With ωB97M-V/C-PCM//B3LYP-D4, we obtain for aqueous Ta-O scission with HF as the etching species (TaO(OH)2-OTaO(OH)2 cluster for Ta2O5) (4 extra explicit H2O, [etchant] = 1 M, incoming ligand coordinates to the metal first) (remark: this method missed its lab check; the vibrations don't confirm a saddle; the metal has fewer neighbors than in many solids, so may react far more easily than its film; the metal may hold too few waters; ωB97M-V's barriers on metals are below measured ones; forms with a further bridge, which can be much lower, were left out) an activation free energy at 25 °C (largest rise from the reactants or any earlier minimum) of 88.7 kJ mol⁻¹ and a decadic logarithm of the Eyring–Polanyi rate per bond in s⁻¹ at 25 °C with etchant at 1 mol dm⁻³ of -2.7.

Calculations on aqueous Mo-O scission with HF as the etching species (MoO2(OH)-OMoO2OH cluster for MoO3) (6 extra explicit H2O, [etchant] = 1 M, incoming ligand coordinates to the metal first) with r2SCAN-D4/SMD//B3LYP-D4 (remark: this method missed its lab check; the metal has fewer neighbors than in many solids, so may react far more easily than its film; the metal may hold too few waters; ωB97M-V's barriers on metals are below measured ones; forms with a further bridge, which can be much lower, were left out) yield an activation free energy at 25 °C (largest rise from the reactants or any earlier minimum) of 38.8 kJ mol⁻¹ and a decadic logarithm of the Eyring–Polanyi rate per bond in s⁻¹ at 25 °C with etchant at 1 mol dm⁻³ of 6.0.

Calculations on the aqueous cleavage of the Si-O bond of SiF3-OSO2OH (a cluster model of SiO2 in sulfuric acid) by F⁻ (with 3 extra explicit solvent waters and 1 molar etchant, a second alternative (associative) to the lowest-lying pathway found) with ωB97M-V/SMD//B3LYP-D4 (remark: this method missed its lab check) yield an activation free energy at 25 °C (largest rise from the reactants or any earlier minimum) of 22.6 kJ mol⁻¹.

With ωB97M-V/SMD//B3LYP-D4, we obtain for Mo-O cleavage by aqueous acetic acid in a MoO2(OH)-OMoO2OH cluster representing MoO3 (microsolvated by 3 additional H2O, etchant at 1 M, associative route (new group binds the metal first), not the lowest identified) (remark: this method missed its lab check; the metal has fewer neighbors than in many solids, so may react far more easily than its film; the metal may hold too few waters; ωB97M-V's barriers on metals are below measured ones; forms with a further bridge, which can be much lower, were left out) an activation free energy at 25 °C (largest rise from the reactants or any earlier minimum) of 53.3 kJ mol⁻¹.

Calculations on the aqueous oxidation of the Ge-Si bond of Ge(OH)-Si at a corner of a ten-atom cage cut from silicon and capped with H, as on a (111) face, with Si elsewhere (a cluster model of SiGe) by H2O2 (+3 explicit H₂O, c(etchant) = 1 mol/L, stepwise oxidation, alternative to the most favorable path found) with LC-ωPBE-D3(BJ)/SMD//B3LYP-D4 (remark: this method missed its lab check; ωB97M-V's barriers for Ge and SiGe are far above those from measured etch rates) yield an activation free energy at 25 °C (largest rise from the reactants or any earlier minimum) of 122.9 kJ mol⁻¹.

With PBE0-D3(BJ)/SMD//B3LYP-D4, we obtain for the aqueous cleavage of the Si-N bond of Si(OSiH3)(NH2)2-NHSiH3 (a cluster model of silicon oxynitride) by HO2⁻ (keeping its O-O bond) (explicit solvation by 3 further H2O, 1 mol dm⁻³ etchant, by an associative mechanism) (remark: this method missed its lab check; ωB97M-V's Si-N barriers are far below those from measured etch rates) an activation free energy at 25 °C (largest rise from the reactants or any earlier minimum) of 45.5 kJ mol⁻¹ and a decadic logarithm of the Eyring–Polanyi rate per bond in s⁻¹ at 25 °C with etchant at 1 mol dm⁻³ of 4.8.

Calculations on Zn(OH)(H2O)2–SH + H3O⁺(aq) (Zn–S acid hydrolysis, ZnS cluster model) (extra explicit H2O: 3, etchant: 1 mol/L, reaction type: hydrolysis) with ωB97M-V/C-PCM//B3LYP-D4 (remark: this method missed its lab check; the metal has fewer neighbors than in many solids, so may react far more easily than its film; the metal may hold too few waters; ωB97M-V's barriers on metals are below measured ones) yield an activation free energy at 25 °C (largest rise from the reactants or any earlier minimum) of 57.3 kJ mol⁻¹ and a decadic logarithm of the Eyring–Polanyi rate per bond in s⁻¹ at 25 °C with etchant at 1 mol dm⁻³ of 2.8.

With r2SCAN-D4/SMD//B3LYP-D4, we obtain for aqueous Si–N bond cleavage by HF at a Si(OH)-NH corner site of the Si4(NH)6 cage model of silicon nitride (other corners H-terminated) (associative alternative to the lowest reaction path identified, at 1 M etchant with 3 more explicit waters) (remark: this method missed its lab check; ωB97M-V's Si-N barriers are far below those from measured etch rates) an activation free energy at 25 °C (largest rise from the reactants or any earlier minimum) of 27.2 kJ mol⁻¹.

Calculations on NH3-promoted aqueous hydrolysis of the Si–H bond in a Si(SiH3)(OH)2-H cluster representing silicon (associative alternative to the lowest reaction path identified, at 1 M etchant with 3 more explicit waters) with LC-ωPBE-D3(BJ)/SMD//B3LYP-D4 (remark: this method missed its lab check) yield an activation free energy at 25 °C (largest rise from the reactants or any earlier minimum) of 71.3 kJ mol⁻¹.

Calculations on water-induced Mo–O bond scission in aqueous MoO2(OH)-OMoO2OH (a molecular model of MoO3) (neat H₂O, hydrolytic route, 6 added explicit H₂O) with r2SCAN-D4/SMD//B3LYP-D4 (remark: this method missed its lab check; the metal has fewer neighbors than in many solids, so may react far more easily than its film; the metal may hold too few waters; ωB97M-V's barriers on metals are below measured ones; forms with a further bridge, which can be much lower, were left out) yield an activation free energy at 25 °C (largest rise from the reactants or any earlier minimum) of 51.4 kJ mol⁻¹ and a common logarithm of the transition-state theory (TST) rate per bond per second in pure water at 25 °C of 3.8.

With r2SCAN-D4/SMD//B3LYP-D4, we obtain for the aqueous cleavage of the Ge-N bond of GeF3-NH2 (a cluster model of the oxidised surface of a nitride of Ge) by acid hydrolysis with H3O⁺ (3 further explicit waters, etchant at 1 mol/L, associative path) (remark: this method missed its lab check) an activation free energy at 25 °C (largest rise from the reactants or any earlier minimum) of 100.6 kJ mol⁻¹ and a decadic logarithm of the Eyring–Polanyi rate per bond in s⁻¹ at 25 °C with etchant at 1 mol dm⁻³ of -4.8.

Calculations on the wet chemical oxidation of the Ge-Si bond in SiGe (cluster model GeH2(OH)-SiH3) by ClO⁻ in water (multistep oxidation in 1 M etchant with 3 extra explicit solvent waters) with DLPNO-CCSD(T)/CBS//B3LYP-D4 plus ωB97M-V/SMD solvation (remark: this method missed its lab check; only the oxidant's O transfer was searched, and its Cl transfer may be much faster; ωB97M-V's barriers for Ge and SiGe are far above those from measured etch rates) yield an activation free energy at 25 °C (largest rise from the reactants or any earlier minimum) of 51.9 kJ mol⁻¹ and a decadic logarithm of the Eyring–Polanyi rate per bond in s⁻¹ at 25 °C with etchant at 1 mol dm⁻³ of 3.7.

Calculations on In-O cleavage by aqueous acetic acid in an In(OH)2(H2O)-OIn(OH)2(H2O) cluster representing In2O3 (3 extra explicit H2O, [etchant] = 1 M, incoming ligand coordinates to the metal first) with ωB97M-V/C-PCM//B3LYP-D4 (remark: this method missed its lab check; the metal has fewer neighbors than in many solids, so may react far more easily than its film; the metal may hold too few waters; ωB97M-V's barriers on metals are below measured ones; forms with a further bridge, which can be much lower, were left out) yield an activation free energy at 25 °C (largest rise from the reactants or any earlier minimum) of 40.0 kJ mol⁻¹ and a decadic logarithm of the Eyring–Polanyi rate per bond in s⁻¹ at 25 °C with etchant at 1 mol dm⁻³ of 5.8.

With r2SCAN-D4/SMD//B3LYP-D4, we obtain for the Si-Si cleavage reaction between F⁻(aq) and the Si(SiH3)(OH)2-SiH3 cluster model of silicon (explicit solvation by 4 further H2O, 1 mol dm⁻³ etchant, by an associative mechanism) (remark: this method missed its lab check) an activation free energy at 25 °C (largest rise from the reactants or any earlier minimum) of 38.6 kJ mol⁻¹ and a decadic logarithm of the Eyring–Polanyi rate per bond in s⁻¹ at 25 °C with etchant at 1 mol dm⁻³ of 6.0.

Calculations on the aqueous cleavage of the Si-N bond of SiF3-N(CH3)SiH3 (a cluster model of SiCN) by acid hydrolysis with H3O⁺ (3 further explicit waters, etchant at 1 mol/L, associative path) with r2SCAN-D4/SMD//B3LYP-D4 (remark: this method missed its lab check; ωB97M-V's Si-N barriers are far below those from measured etch rates) yield an activation free energy at 25 °C (largest rise from the reactants or any earlier minimum) of 56.7 kJ mol⁻¹ and a decadic logarithm of the Eyring–Polanyi rate per bond in s⁻¹ at 25 °C with etchant at 1 mol dm⁻³ of 2.9.

Calculations on Si–C bond cleavage in the low-k organosilicate cluster model Si(OH)2F–CH3 by F⁻ with NH4⁺ in aqueous solution (associative route in 1 M pre-associated etchant with 3 extra explicit solvent waters) with ωB97M-V/C-PCM//B3LYP-D4 (remark: this method missed its lab check) yield an activation free energy at 25 °C (largest rise from the reactants or any earlier minimum) of 165.4 kJ mol⁻¹ and a log₁₀(k_TST/s⁻¹) per bond (25 °C, [preassociated etchant] = 1 M) of -16.2.